Computed values

r²SCAN+rVV10 + transition-state theory with a kT/h prefactor gives oxygen vacancy near the SiO2/Si(001) interface (0.0 Å into the Si from interface 1, total charge 0, reaction: Si-Si + H2O → Si-OH + H-Si) (remark: one path at one site in one model; may include a change elsewhere in the stack; an end point may not be fully relaxed; not checked against measurements) a log10 of the zero-point-corrected forward rate per second (at 125 °C) of -13.0, a log10 of the zero-point-corrected forward rate per second (at 400 °C) of -2.2, a log10 of the zero-point-corrected reverse rate per second (at 125 °C) of -15.8 and a log10 of the zero-point-corrected reverse rate per second (at 400 °C) of -3.8.